Simulation summary

Mg2SbI [I-42d] / HSE06 with spin-orbit coupling where it matters, at 300 K / hole density-of-states effective mass (HSE06) 5.26 mₑ
argyrodite Cu8SiS6 / HSE06 with spin-orbit coupling where it matters, at 300 K / hole density-of-states effective mass (HSE06) 1.42 mₑ
Be2ZnMgTe4 [P2/m] / HSE06 with spin-orbit coupling where it matters, at 300 K / hole density-of-states effective mass (HSE06) 0.58 mₑ
Ga5Be2P5Se2 [Pmn2_1] / HSE06 with spin-orbit coupling where it matters, at 300 K / hole density-of-states effective mass (HSE06) 0.56 mₑ
ZrBe4N4 [C2/c] / HSE06 with spin-orbit coupling where it matters, at 300 K / hole density-of-states effective mass (HSE06) 0.97 mₑ
Al3AgP2S2 [Pmc2_1] / HSE06 with spin-orbit coupling where it matters, at 300 K / hole density-of-states effective mass (HSE06) 1.50 mₑ
Ag2ZnBe3Al2Te8 [P1] / HSE06 with spin-orbit coupling where it matters, at 300 K / hole density-of-states effective mass (HSE06) 0.47 mₑ
ordered ZnTe0.5S0.5 [Cm] / HSE06 with spin-orbit coupling where it matters, at 300 K / hole density-of-states effective mass (HSE06) 0.68 mₑ
BeAg2GeSe4 [I-4] / HSE06 with spin-orbit coupling where it matters, at 300 K / hole density-of-states effective mass (HSE06) 0.67 mₑ
Dy2CaSe4 [P2/m] / HSE06 with spin-orbit coupling where it matters, at 300 K (remark: without spin-orbit coupling) / hole density-of-states effective mass (HSE06) 1.00 mₑ
AgTmSe2 [Pnma] / HSE06 with spin-orbit coupling where it matters, at 300 K (remark: without spin-orbit coupling) / hole density-of-states effective mass (HSE06) 1.69 mₑ
ordered ZnTe0.75Se0.25 [P-43m] / HSE06 with spin-orbit coupling where it matters, at 300 K / hole density-of-states effective mass (HSE06) 0.77 mₑ
Al2BeSiP4 [I-4] / HSE06 with spin-orbit coupling where it matters, at 300 K / hole density-of-states effective mass (HSE06) 1.11 mₑ
Cu2MgGeSe4 [I-4], carriers: holes / HSE06 with spin-orbit coupling where it matters, at 300 K / hole density-of-states effective mass (HSE06) 1.00 mₑ
AlIn2P3 [Imm2] / HSE06 with spin-orbit coupling where it matters, at 300 K / hole density-of-states effective mass (HSE06) 0.63 mₑ
TlSe-type InTlS2 [I4/mcm] / HSE06 with spin-orbit coupling where it matters, at 300 K / hole density-of-states effective mass (HSE06) 0.79 mₑ
GaInZnP4H4 [I-4] / HSE06 with spin-orbit coupling where it matters, at 300 K / hole density-of-states effective mass (HSE06) 0.83 mₑ
In2Tl2SeS3 [C2/c], carriers: holes / HSE06 with spin-orbit coupling where it matters, at 300 K / hole density-of-states effective mass (HSE06) 0.47 mₑ
ZnMgSi2As4 [I-4] / HSE06 with spin-orbit coupling where it matters, at 300 K / hole density-of-states effective mass (HSE06) 0.36 mₑ
Mg3TeSe2 [Cmcm], carriers: holes / HSE06 with spin-orbit coupling where it matters, at 300 K / hole density-of-states effective mass (HSE06) 1.23 mₑ
Ag4SnGe3P4H12I12 [P1], carriers: holes / HSE06 with spin-orbit coupling where it matters, at 300 K / hole density-of-states effective mass (HSE06) 0.47 mₑ
BeSrPF [P4/nmm] / HSE06 with spin-orbit coupling where it matters, at 300 K / hole density-of-states effective mass (HSE06) 1.92 mₑ
β-ZnP2 / DFT-HSE06 / hole density-of-states effective mass (HSE06) 1.19 mₑ / N_v*K* for holes (HSE06) 4.3 / minimum effective mass of holes over all directions at the HSE06 level 0.18 mₑ / HSE06 hole effective mass along the heaviest direction 7.22 mₑ / HSE06 minimum direct VB1–VB2 splitting near the VBM 0.00 eV / assured N_v*K* for holes (HSE06) 4.3
Ga2ZnP4H4 [I-4], carriers: holes / HSE06 with spin-orbit coupling where it matters, at 300 K / hole density-of-states effective mass (HSE06) 0.96 mₑ
AlMg7SbTe7 [Pmm2], carriers: holes / HSE06 with spin-orbit coupling where it matters, at 300 K / hole density-of-states effective mass (HSE06) 1.05 mₑ
AlCuSiTe4 [I-4], carriers: holes / HSE06 with spin-orbit coupling where it matters, at 300 K / hole density-of-states effective mass (HSE06) 0.48 mₑ
ordered BeSe0.5S0.5 [P6_3mc] / HSE06 with spin-orbit coupling where it matters, at 300 K / hole density-of-states effective mass (HSE06) 0.61 mₑ
Be2Zn2MgTe5 [C2], carriers: holes / HSE06 with spin-orbit coupling where it matters, at 300 K / hole density-of-states effective mass (HSE06) 0.60 mₑ
Ni31Li2O32 [R-3m], carriers: holes / HSE06 with spin-orbit coupling where it matters, at 300 K (remark: without spin-orbit coupling) / hole density-of-states effective mass (HSE06) 1.24 mₑ
CdSiP2 [I-42d] / HSE06 with spin-orbit coupling where it matters, at 300 K / hole density-of-states effective mass (HSE06) 0.44 mₑ
Ga3Cu3Si5P8S4 [P1] / HSE06 with spin-orbit coupling where it matters, at 300 K / hole density-of-states effective mass (HSE06) 2.17 mₑ
CH3NH3TlGe2Cl6 [P1], carriers: holes / HSE06 with spin-orbit coupling where it matters, at 300 K / hole density-of-states effective mass (HSE06) 0.97 mₑ